DFT results

* the gas-phase oxidative addition Rh(C2H4)Cp + CH3CH2I → Rh(C2H4)(C2H5)CpI: r2SCAN-D4//ωB97X-D3(BJ) (remark: the same calculation in ωB97M-V missed its lab check on transition metals' reaction enthalpies) reaction enthalpy at 298 K -164.8 kJ/mol
* InAl7N8 in Cm, C on In's site, an ordered alloy: HSE (remark: this method missed its lab check) highest stable charge 1 e, lowest stable charge -1 e
* a-SiO₂ with an OH site density of 4.1 sites/nm², reaction Mo(cht)(CO)3 → Mo(cht)(CO)2* + CO (Mo(cht)(CO)3 = tricarbonyl(cycloheptatriene)molybdenum) at a full inhibitor layer of bis(dimethylamino)dimethylsilane (bound by SiMe2(NMe2)2 + H* → SiC4H12N* + C2H7N; 2.1 per nm²), less one molecule per cell,, cell footprint 1.45 nm²: ωB97M-V//r2SCAN+rVV10 (remark: not checked against measurements; a lower path may exist; an unconfirmed saddle; one patch of a glass that a learned potential made; the reference layer relaxed to a lower form; the slab has a lower form) transition-state energy (relative to the separated reactants) 0.62 eV, activation barrier (from the adsorbed state) 1.51 eV, shift of the transition-state energy by the inhibitor (inhibited less uninhibited surface, each at its best site) 0.27 eV
* atomic F on the Si-terminated CoSi2(111) surface, 2.0 F atoms/nm², most stable site: rev-vdW-DF2 height of F above the clean surface's top atoms 1.67 Å, distance from F to the nearest Si 1.64 Å, Bader charge of F -0.84 e
* PtCd in P4/mmm, tetragonal: PBEsol + Boltzmann transport (remark: the same calculation in r2SCAN missed its lab check) phonon-limited resistivity at 295 K (along a) 4.28 μΩ cm, phonon-limited resistivity at 295 K (along c) 2.52 μΩ cm, phonon-limited resistivity at 295 K (averaged over directions) 3.48 μΩ cm
* the reaction NO* → N* + O* on Si-terminated Mo3Si(110): r2SCAN+rVV10//rev-vdW-DF2 (remark: the same calculation in rev-vdW-DF2 missed its lab check; the saddle has no imaginary mode on a rigid slab) activation barrier from the adsorbed reactant 0.22 eV
* gas-phase reaction HF + SiH3OSiOSiH3 → SiHF(OSiH3)2, second reactant: a molecular model of a twofold Si, which is a silylene; surface modeled: silica: transition-state theory with Eckart tunneling on r2SCAN-D4//ωB97X-D3(BJ) (remark: not checked against measurements) log10 of the rate constant in cm³ molecule⁻¹ s⁻¹ (100 °C, high-pressure limit) -17.0, log10 of the rate constant in cm³ molecule⁻¹ s⁻¹ (200 °C, high-pressure limit) -16.2, log10 of the rate constant in cm³ molecule⁻¹ s⁻¹ (300 °C, high-pressure limit) -15.7, log10 of the rate constant in cm³ molecule⁻¹ s⁻¹ (400 °C, high-pressure limit) -15.2
* substitutional Mg atom in the top layer of Cu(110): RPBE on rescaled rev-vdW-DF2 geometries (remark: the same calculation in rev-vdW-DF2 missed its lab check on pure metals) substitution energy (Mg taken from solid Mg, Cu returned to solid Cu) -0.58 eV, segregation energy (from the like site 3.7 Å deep, negative if this site is favored) -0.49 eV
* bare amorphous InGaZnO₄ substrate, Mo atom (bonded to 2 O and 2 Cl, and to 2 O of the surface) of intact adsorbed MoO2Cl2, coverage 0.86 × 10¹⁴ cm⁻²: r2SCAN+rVV10 (remark: one small patch, and a learned potential made the glass; partly dissociated, with a bond stretched by over 18%; at best metastable, as a reacted form is lower) height above the adsorbate-free surface's top heavy atom 0.5 Å
* MoO(OH)F₂ + H → MoOF₂ + H₂O reaction with all species adsorbed on Mo(110): rev-vdW-DF2 (remark: this method puts whole depositions too far uphill) reaction energy (each species adsorbed separately) 1.17 eV
* dissociative attachment process e + CrOCl → Cl + CrO⁻ in the gas phase: B2GP-PLYP-D3(BJ)//ωB97X-D3(BJ) (remark: not checked against measurements; spin-contaminated; a ground state's spin is unsure) thermochemical threshold energy at 0 K 2.96 eV
* β-silicon nitride, nitrogen vacancy, charge 0, spin 1/2, on the N site with 3 Si at a mean 1.73 Å, about Cs symmetry, nucleus: N with 3 Si at 1.73 to 1.76 Å, 4.25 Å from the atom with the most spin, mean of 2 alike: PBEsol on HSE06 geometries isotropic ¹⁴N hyperfine coupling a 6.72 MHz, axial ¹⁴N hyperfine coupling b (A∥ = a + 2b) 0.96 MHz, quadrupole coupling eQVzz/h of ¹⁴N -2.24 MHz, net spin on the atom (in its Voronoi cell) 0.021 electrons
* boron–iron neutral-atom pair in isolation, lowest-energy state found, zero impact parameter, as a function of c.m. collision energy: scalar-relativistic CCSD(T) (remark: not checked against measurements) distance of closest approach (at 1 eV) 1.311 Å, distance of closest approach (at 3 eV) 1.227 Å, distance of closest approach (at 10 eV) 1.066 Å, distance of closest approach (at 30 eV) 0.886 Å, distance of closest approach (at 100 eV) 0.678 Å, distance of closest approach (at 300 eV) 0.4964 Å
* the reaction SiCl3I* → SiCl2I* + Cl* on Co/Si-terminated CoSi(100): rev-vdW-DF2 (remark: not checked against measurements) reaction energy (each species adsorbed separately) -1.41 eV
* amorphous Ga-Zn-O with Ga:Zn = 1:5, Zn atom (bonded to 4 O; 3.53 Å from the defect) at interstitial H (charge -1; as H on metal; nearest metals Zn at 1.6 Å, Zn at 2.7 Å, Zn at 2.8 Å, Zn at 3.0 Å and Zn at 3.2 Å): r²SCAN (remark: not checked against measurements; a learned potential made the glass; usually not the lowest form at this charge; includes a lasting rearrangement of the glass; without the cell's charged background, about 0.2 eV higher per unit of positive charge; with the core hole its sign may differ) initial-state Zn 1s binding-energy shift (relative to its element's mean in the defect-free film) -0.12 eV, initial-state Zn 1s binding-energy shift (relative to the same atom without the defect) -0.04 eV
* a-Al₂O₃ with an OH site density of 7.2 sites/nm², benzenethiol adsorbed, cell footprint 1.11 nm²: r2SCAN+rVV10 (remark: one patch of a glass that a learned potential made; the slab has a lower form) change in the cell's dipole moment on adsorption (positive if its positive end points outward) 0.26 e Å, zero-point correction to the adsorption energy 0.05 eV, harmonic entropy of adsorption (250 °C, 1 bar) -180 J/(mol K)
* amorphous In-Zn-O with In:Zn = 1:5, In atom (neighbours O at 2.07, 2.10, 2.12, 2.13 and 2.15 Å; nearest metal Zn at 3.04 Å), pristine, quenched model 2: r2SCAN ΔSCF (remark: not checked against measurements; a learned potential made the glass) core-level In 3d binding-energy shift (relative to its element's mean in the defect-free film) -0.17 eV
* aqueous cleavage of the Si-O bond of Si(CH3)(OH)2-OSiH3 (a cluster model of a low-k organosilicate) by HF with acetic acid, associative mechanism, 3 additional explicit waters, preformed etchant complex at 1 mol/L: ωB97M-V/SMD//B3LYP-D4 (remark: this method missed its lab check) gas-phase electronic part of the Gibbs energy barrier at 25 °C -9.0 kJ/mol, continuum solvation part of the Gibbs energy barrier at 25 °C -1.4 kJ/mol, zero-point part of the Gibbs energy barrier at 25 °C 11.1 kJ/mol, thermal enthalpy part of the Gibbs energy barrier at 25 °C -3.2 kJ/mol, entropic (-TΔS) part of the Gibbs energy barrier at 25 °C 61.5 kJ/mol
* gas-phase dissociative ionization e⁻ + GeMeCl → GeMe⁺ + Cl + 2 e⁻: ωB97M-V//ωB97X-D3(BJ) (remark: not checked against measurements) thermochemical threshold energy at 0 K 11.07 eV
* gaseous GeF2Cl, name: chlorodifluorogermyl radical: ωB97M-V without VV10//ωB97X-D3(BJ) (remark: not checked against measurements) mean static electronic polarizability 6.63 Å³
* amorphous 2:1:2 indium-gallium-zinc oxide, Ga atom (neighbours O at 1.84, 1.87 and 1.87 Å; H at 1.57 Å; nearest metal In at 3.01 Å; 1.57 Å from the defect) at an O vacancy holding one H (charge +1; as H on metal; the missing O was bonded to 2 Ga and 1 Zn; nearest metals Ga at 1.8 Å, Zn at 2.1 Å, Ga at 2.3 Å, Zn at 2.9 Å and In at 3.2 Å): LAK on r2SCAN geometries (remark: such values missed their lab check; a learned potential made the glass; the sign means little, as η is near 1) quadrupole coupling C_Q of ⁷¹Ga 12.7 MHz, field-gradient asymmetry η 0.96
* gas-phase dissociation TeMeBr → TeMe + Br: CCSD(T)//ωB97X-D3(BJ) (remark: not checked against measurements) bond dissociation energy at 0 K 2.11 eV
* nickel-doped ZrO₂ in the polar Pca2_1 phase, Ni on 6.25% of cation sites with compensating V_O on 3.12% of O sites, zero stress, one Zr₃₀Ni₂O₆₂ special quasirandom structure (SQS): r²SCAN (remark: not checked against measurements) mean optical permittivity 4.98
* amorphous phase of Hf₂Si₂O₅N₂, reaction Si-N + H2O → Si-OH + H-N of one molecule with one Si-N bond, at one 1.69 Å bond picked as typical, with the attacked Si bonded to 3 O and 1 N, and the leaving N to 2 Si and 1 Hf at angles of 121° and 139° to the bond: r2SCAN on r2SCAN+rVV10 geometries (remark: the same calculation in r2SCAN+rVV10 missed its lab check on reaction energies; a learned potential made the glass; other bonds change too; the search is unsure in glasses with a metal; the attacked bond doesn't fully break) reaction energy (from the free gas and the empty glass, negative if favourable) 0.55 eV
* initially clean rutile TiO₂(110) with 3.5 adsorbed HBr molecules per nm², simulation cell with a 1.15 nm² cross-section parallel to the surface: r2SCAN+rVV10 (remark: sensitive to the slab's thickness) mean Bader charge (added H bonded to 1 O) 0.62 e, mean H-O bond length (added H bonded to 1 O) 0.977 Å
* elementary step cyclo[CH₂CH₂CH₂CH₂CH₂]* → cyclo[CH₂CH₂CH₂CH₂CH]* + H* on the Ru(0001) surface: optB88-vdW//rev-vdW-DF2 (remark: not checked against measurements) reaction energy (each species adsorbed separately) 0.04 eV
* O–H bond in gas-phase OH: ωB97M-V//ωB97X-D3(BJ) (remark: not checked against measurements) bond dissociation energy at 0 K 4.39 eV
* SiO₂ on the polar planes of GaN, Si atom (bonded to 3 O at 1.61 to 1.65 Å and 1 Si at 2.42 Å; 1.4 Å from the defect's centre; 5.1 Å into the amorphous SiO2 from the interface at the Ga face (0001) of GaN) at an O vacancy (charge 0; 4.4 Å into the amorphous SiO2 from the interface at the Ga face (0001) of GaN) in a stack: HSE (remark: one small model of the interface) intrinsic-atomic-orbital (IAO) charge of Si (ground state) 1.41 e
* F-transfer step from adsorbed CH₃F to the Ir(211) surface, CH₃F* → CH₃* + F*: r2SCAN+rVV10//rev-vdW-DF2 (remark: the same calculation in rev-vdW-DF2 missed its lab check) activation barrier from the adsorbed reactant 1.21 eV, energy of the transition state relative to the gas-phase reactant 0.71 eV
* W_Se in free-standing monolayer Janus 2H-WSSe: HSE (remark: such values missed their lab check) transition level above valence band (0/-1) 1.90 eV, transition level below conduction band (0/-1) 0.34 eV, transition level relative to the vacuum level (0/-1) -3.92 eV
* WC (tungsten carbide) in P-6m2, hexagonal, Cuᵢ migration: RPBE on r2SCAN geometries (remark: not checked against measurements) migration barrier (within the (001) plane) 3.54 eV, upper bound on the migration barrier (in all three dimensions) 5.42 eV, solution energy at the highest saddle (against bulk Cu) 9.97 eV
* gas-phase dissociation Mo(NtBu)2(NH2)2⁺ → Mo(NtBu)2(NH2) + NH2⁺: ωB97M-V//ωB97X-D3(BJ) (remark: not checked against measurements) dissociation energy at 0 K 7.18 eV